Simulation summary

| Compound | System | Method | ⟨d(F-Ga)⟩ to the surface before the kick [Å] | q_Bader of the kicked F (before the kick) [e] | Mean Bader charge ⟨q_Ga⟩ of its bonding partners before the recoil [e] |
|---|---|---|---|---|---|
| GaN(0001) with three F for every four top Ga atoms | recoil ejection of F from the surface, kick along the outward normal to the F atom, which has 2 F-Ga bonds to the surface and lies 0.50 Å below the highest atom, 1.05 nm² cell at 0 K | r2SCAN meta-GGA | 2.08 | -0.76 | 1.74 |